First-principles data

1. Pb₃C₂Ge (space group No. 186): DFT-LDA (remark: doubtful: it includes the strain energy of another functional's geometry) E_f 1.22 eV atom⁻¹